First-principles data

Within derived from AMSET without the carriers' screening of phonons (r2SCAN's bands fitted to HSE06's, with spin-orbit coupling), and from the phonons' Boltzmann equation (r2SCAN+rVV10), chalcopyrite ZnGeP2 [I-42d] is found to have a dimensionless figure of merit at 900 K, optimised over electron concentration, with the phonon thermal conductivity scaled from 300 K of 0.429. orthorhombic strontium yttrium oxide (SrY2O4) [Pnma] was studied in derived from AMSET without the carriers' screening of phonons (r2SCAN's bands fitted to HSE06's, with spin-orbit coupling), and from the phonons' Boltzmann equation (r2SCAN), where its dimensionless figure of merit at 900 K, optimised over electron concentration, with the phonon thermal conductivity scaled from 300 K equals 0.109. Within derived from AMSET without the carriers' screening of phonons (r2SCAN's bands fitted to HSE06's, with spin-orbit coupling), and from the phonons' Boltzmann equation (r2SCAN+rVV10), CaSn4Te5 [R-3m] (temperature: 300) is found to have a dimensionless figure of merit at 900 K, optimised over electron concentration, with the phonon thermal conductivity scaled from 300 K of 0.653. 2H-tin disulfide was studied in derived from AMSET without the carriers' screening of phonons (r2SCAN's bands fitted to HSE06's, with spin-orbit coupling), and from the phonons' Boltzmann equation (r2SCAN+rVV10), where its dimensionless figure of merit at 900 K, optimised over electron concentration, with the phonon thermal conductivity scaled from 300 K equals 0.397. Within derived from AMSET without the carriers' screening of phonons (r2SCAN's bands fitted to HSE06's, with spin-orbit coupling), and from the phonons' Boltzmann equation (r2SCAN), MgGeP2 [I-42d] is found to have a dimensionless figure of merit at 900 K, optimised over electron concentration, with the phonon thermal conductivity scaled from 300 K of 0.355. CdI2-type silicon disulfide [P-3m1] was studied in derived from AMSET without the carriers' screening of phonons (r2SCAN's bands fitted to HSE06's, with spin-orbit coupling), and from the phonons' Boltzmann equation (r2SCAN+rVV10), where its dimensionless figure of merit at 900 K, optimised over electron concentration, with the phonon thermal conductivity scaled from 300 K equals 0.309. Within derived from AMSET without the carriers' screening of phonons (r2SCAN's bands fitted to HSE06's, with spin-orbit coupling), and from the phonons' Boltzmann equation (r2SCAN), tetragonal strontium gallium oxide (Sr3Ga2O6) [I4/mmm] is found to have a dimensionless figure of merit at 900 K, optimised over electron concentration, with the phonon thermal conductivity scaled from 300 K of 0.080. tetragonal ordered Mg0.25Zn0.75Se [I-42m] was studied in derived from AMSET without the carriers' screening of phonons (r2SCAN's bands fitted to HSE06's, with spin-orbit coupling), and from the phonons' Boltzmann equation (r2SCAN), where its dimensionless figure of merit at 900 K, optimised over electron concentration, with the phonon thermal conductivity scaled from 300 K equals 0.109. Within derived from AMSET without the carriers' screening of phonons (r2SCAN's bands fitted to HSE06's, with spin-orbit coupling), and from the phonons' Boltzmann equation (r2SCAN+rVV10), monoclinic yttrium bismuth sulfide (YBi3S6) [P2_1/m] is found to have a dimensionless figure of merit at 900 K, optimised over electron concentration, with the phonon thermal conductivity scaled from 300 K of 0.263. MgBeSe2 [I-42d] was studied in derived from AMSET without the carriers' screening of phonons (r2SCAN's bands fitted to HSE06's, with spin-orbit coupling), and from the phonons' Boltzmann equation (r2SCAN+rVV10), where its dimensionless figure of merit at 900 K, optimised over electron concentration, with the phonon thermal conductivity scaled from 300 K equals 0.129. Within derived from AMSET without the carriers' screening of phonons (r2SCAN's bands fitted to HSE06's, with spin-orbit coupling), and from the phonons' Boltzmann equation (r2SCAN+rVV10), rhombohedral zinc palladium fluoride (ZnPdF6) [R-3] is found to have a dimensionless figure of merit at 900 K, optimised over electron concentration, with the phonon thermal conductivity scaled from 300 K of 0.079. Within derived from AMSET without the carriers' screening of phonons (r2SCAN's bands fitted to HSE06's, with spin-orbit coupling), and from the phonons' Boltzmann equation (r2SCAN), LaWN3 [R3c] is found to have a dimensionless figure of merit at 900 K, optimised over electron concentration, with the phonon thermal conductivity scaled from 300 K of 0.453. Within derived from AMSET without the carriers' screening of phonons (r2SCAN's bands fitted to HSE06's, with spin-orbit coupling), and from the phonons' Boltzmann equation (r2SCAN+rVV10), hexagonal ordered InSe0.75S0.25 [P6_3mc] is found to have a dimensionless figure of merit at 900 K, optimised over electron concentration, with the phonon thermal conductivity scaled from 300 K of 0.204. rhombohedral lutetium tungsten oxide (Lu6WO12) [R-3] (temperature: 300) was studied in derived from AMSET without the carriers' screening of phonons (r2SCAN's bands fitted to HSE06's, with spin-orbit coupling), and from the phonons' Boltzmann equation (r2SCAN), where its dimensionless figure of merit at 900 K, optimised over electron concentration, with the phonon thermal conductivity scaled from 300 K equals 0.0147. Within derived from AMSET without the carriers' screening of phonons (r2SCAN's bands fitted to HSE06's, with spin-orbit coupling), and from the phonons' Boltzmann equation (r2SCAN), orthorhombic cadmium metavanadate (CdV2O6) [Pbcn] is found to have a dimensionless figure of merit at 900 K, optimised over electron concentration, with the phonon thermal conductivity scaled from 300 K of 0.0839. Within derived from AMSET without the carriers' screening of phonons (r2SCAN's bands fitted to HSE06's, with spin-orbit coupling), and from the phonons' Boltzmann equation (r2SCAN+rVV10), monoclinic cesium tin selenide (Cs2SnSe3) [C2/m] is found to have a dimensionless figure of merit at 900 K, optimised over electron concentration, with the phonon thermal conductivity scaled from 300 K of 0.532. rhombohedral ZnInAsSe [R3m] was studied in derived from AMSET without the carriers' screening of phonons (r2SCAN's bands fitted to HSE06's, with spin-orbit coupling), and from the phonons' Boltzmann equation (r2SCAN), where its dimensionless figure of merit at 900 K, optimised over electron concentration, with the phonon thermal conductivity scaled from 300 K equals 0.214. Within derived from AMSET without the carriers' screening of phonons (r2SCAN's bands fitted to HSE06's, with spin-orbit coupling), and from the phonons' Boltzmann equation (r2SCAN+rVV10), orthorhombic cadmium beryllium selenide (CdBe2Se3) [Cmc2_1] (temperature: 900, bands: hse06, carriers: electrons, doping: 19) is found to have a dimensionless figure of merit at 900 K, optimised over electron concentration, with the phonon thermal conductivity scaled from 300 K of 0.104. Within derived from AMSET without the carriers' screening of phonons (r2SCAN's bands fitted to HSE06's, with spin-orbit coupling), and from the phonons' Boltzmann equation (r2SCAN), monoclinic ordered CuGa0.5Al0.5SeS [C2] is found to have a dimensionless figure of merit at 900 K, optimised over electron concentration, with the phonon thermal conductivity scaled from 300 K of 0.309. rhombohedral magnesium indium selenide (Mg3In2Se6) [R-3m] (temperature: 900, bands: hse06, carriers: electrons, doping: 19) was studied in derived from AMSET without the carriers' screening of phonons (r2SCAN's bands fitted to HSE06's, with spin-orbit coupling), and from the phonons' Boltzmann equation (r2SCAN+rVV10), where its dimensionless figure of merit at 900 K, optimised over electron concentration, with the phonon thermal conductivity scaled from 300 K equals 0.196. Within derived from AMSET without the carriers' screening of phonons (r2SCAN's bands fitted to HSE06's, with spin-orbit coupling), and from the phonons' Boltzmann equation (r2SCAN), monoclinic sodium indium oxide (Na3InO3) [P2_1/c] (temperature: 300) is found to have a dimensionless figure of merit at 900 K, optimised over electron concentration, with the phonon thermal conductivity scaled from 300 K of 0.1974. orthorhombic MgGaO(BO3) [Pnma] was studied in derived from AMSET without the carriers' screening of phonons (r2SCAN's bands fitted to HSE06's, with spin-orbit coupling), and from the phonons' Boltzmann equation (r2SCAN), where its dimensionless figure of merit at 900 K, optimised over electron concentration, with the phonon thermal conductivity scaled from 300 K equals 0.061. Within derived from AMSET without the carriers' screening of phonons (r2SCAN's bands fitted to HSE06's, with spin-orbit coupling), and from the phonons' Boltzmann equation (r2SCAN), rhombohedral ordered ZnTe0.5Se0.5 [R3m] is found to have a dimensionless figure of merit at 900 K, optimised over electron concentration, with the phonon thermal conductivity scaled from 300 K of 0.156. rhombohedral ordered Mg0.5Cd0.5O [R-3m] was studied in derived from AMSET without the carriers' screening of phonons (r2SCAN's bands fitted to HSE06's, with spin-orbit coupling), and from the phonons' Boltzmann equation (r2SCAN), where its dimensionless figure of merit at 900 K, optimised over electron concentration, with the phonon thermal conductivity scaled from 300 K equals 0.076. AgZn2InS4 [I-42m] was studied in derived from AMSET without the carriers' screening of phonons (r2SCAN's bands fitted to HSE06's, with spin-orbit coupling), and from the phonons' Boltzmann equation (r2SCAN), where its dimensionless figure of merit at 900 K, optimised over electron concentration, with the phonon thermal conductivity scaled from 300 K equals 0.364. Within derived from AMSET without the carriers' screening of phonons (r2SCAN's bands fitted to HSE06's, with spin-orbit coupling), and from the phonons' Boltzmann equation (r2SCAN+rVV10), tetragonal aluminum bismuth phosphide (Al2BiP) [I-42d] is found to have a dimensionless figure of merit at 900 K, optimised over electron concentration, with the phonon thermal conductivity scaled from 300 K of 0.413. Within derived from AMSET without the carriers' screening of phonons (r2SCAN's bands fitted to HSE06's, with spin-orbit coupling), and from the phonons' Boltzmann equation (r2SCAN+rVV10), CaBi2O4 [C2/m] is found to have a dimensionless figure of merit at 900 K, optimised over electron concentration, with the phonon thermal conductivity scaled from 300 K of 0.16. Within derived from AMSET without the carriers' screening of phonons (r2SCAN's bands fitted to HSE06's, with spin-orbit coupling), and from the phonons' Boltzmann equation (r2SCAN+rVV10), monoclinic bismuth indium sulfide (BiInS3) [P2_1/m] is found to have a dimensionless figure of merit at 900 K, optimised over electron concentration, with the phonon thermal conductivity scaled from 300 K of 0.341. Within derived from AMSET without the carriers' screening of phonons (r2SCAN's bands fitted to HSE06's, with spin-orbit coupling), and from the phonons' Boltzmann equation (r2SCAN+rVV10), tetragonal ordered Cd0.2Zn0.8Se [I-4m2] is found to have a dimensionless figure of merit at 900 K, optimised over electron concentration, with the phonon thermal conductivity scaled from 300 K of 0.213. trigonal molybdenum sulfide selenide (MoSeS) [P-3m1] was studied in derived from AMSET without the carriers' screening of phonons (r2SCAN's bands fitted to HSE06's, with spin-orbit coupling), and from the phonons' Boltzmann equation (r2SCAN+rVV10), where its dimensionless figure of merit at 900 K, optimised over electron concentration, with the phonon thermal conductivity scaled from 300 K equals 0.52. BaLaGa3O7 [Cmm2] was studied in derived from AMSET without the carriers' screening of phonons (r2SCAN's bands fitted to HSE06's, with spin-orbit coupling), and from the phonons' Boltzmann equation (r2SCAN), where its dimensionless figure of merit at 900 K, optimised over electron concentration, with the phonon thermal conductivity scaled from 300 K equals 0.177. Within derived from AMSET without the carriers' screening of phonons (r2SCAN's bands fitted to HSE06's, with spin-orbit coupling), and from the phonons' Boltzmann equation (r2SCAN+U), triclinic ordered Ba0.75Sr0.25MoO4 [P1] is found to have a dimensionless figure of merit at 900 K, optimised over electron concentration, with the phonon thermal conductivity scaled from 300 K of 0.0392.